Calculated properties

- BaPtSn3 [I4mm]: r2SCAN+rVV10 volumetric mass density 8.56 g cm⁻³, formation energy with respect to competing phases -70 meV atom⁻¹, E_coh 4.51 eV per atom, density of states at the Fermi level 0.34 per eV per atom
- AsBiTe₃ [P2₁/m, No. 11]: r2SCAN+rVV10 volumetric mass density 6.74 g cm⁻³, formation energy with respect to competing phases 58 meV atom⁻¹, E_coh 2.70 eV per atom
- Nb₃Se₆V [P6₃22, No. 182]: r2SCAN+rVV10 volumetric mass density 6.67 g cm⁻³, formation energy with respect to competing phases -27 meV atom⁻¹, E_coh 5.26 eV per atom, density of states at the Fermi level 0.06 per eV per atom
- As₂BaSn [I4/mcm, No. 140]: r2SCAN+rVV10 volumetric mass density 6.00 g cm⁻³, formation energy with respect to competing phases 1 meV atom⁻¹, E_coh 3.75 eV per atom, density of states at the Fermi level 0.02 per eV per atom
- B₂LiRu₂ [P4/mbm, No. 127]: r2SCAN meta-GGA volumetric mass density 8.01 g cm⁻³, formation energy with respect to competing phases -75 meV atom⁻¹, E_coh 5.67 eV per atom, density of states at the Fermi level 0.41 per eV per atom
- ZnInGaSe4 [I-4]: r2SCAN+rVV10 volumetric mass density 5.27 g cm⁻³, formation energy with respect to competing phases 2 meV atom⁻¹, E_coh 3.34 eV per atom
- ε1-Cu3Ge [Pmmn]: DFT (PBEsol) volumetric mass density 8.95 g cm⁻³, formation energy with respect to competing phases -18 meV atom⁻¹, density of states at the Fermi level 0.27 per eV per atom
- Sc₅Se₄Si [I4/m, No. 87]: r2SCAN+rVV10 volumetric mass density 4.66 g cm⁻³, formation energy with respect to competing phases 4 meV atom⁻¹, E_coh 5.36 eV per atom, density of states at the Fermi level 0.47 per eV per atom